| Crystal | Symmetry | System | Theory | Result |
|---|---|---|---|---|
| YGaO<sub>3</sub> (yttrium gallium oxide) | R-3c | - | PBE | lowest zone-centre optic mode frequency (negative when imaginary) -127.5 1/cm; mean high-frequency relative permittivity 4.636; directionally averaged long-wavelength refractive index 2.153; extraordinary minus ordinary refractive index -0.081 |
| intermetallic Ru<sub>7</sub>Ir<sub>3</sub> | P3m1 | +2.25% shear strain between [11-20] and [1-100] | MACE-MPA-0 (machine-learned potential) | strain energy E<sub>s</sub> 5.274 meV per atom; shear stress component 5.351 GPa |
| TiGeSi | F222 | -0.5% biaxial strain in the (001) plane | PBEsol | DOS within ~0.2 eV of E<sub>F</sub> 0.363 states/eV per atom; strain energy E<sub>s</sub> 0.783 meV per atom; direction-averaged in-plane stress σ<sub>ip</sub> (positive for tension) -1.484 GPa |
| Sn7Ge2Si7 | P3m1 | at 3 GPa | PET-MAD-S 1.6 (machine-learned potential) | mean atomic volume 25 A^3/atom |